Bi8PdRh3 in C2/m, monoclinic / PET-MAD-S 1.6 (machine-learned potential) (remark: doubtful: the cell and its end members may not have kept one structure) / ΔE_mix vs. I4/mmm Bi2Pd and I4/mmm Bi2Rh -1.183 meV/atom
Bi4PdRh in P2/m, monoclinic / r²SCAN (remark: doubtful: the cell and its end members may not have kept one structure) / ΔE_mix vs. I4/mmm Bi2Pd and I4/mmm Bi2Rh -17.21 meV/atom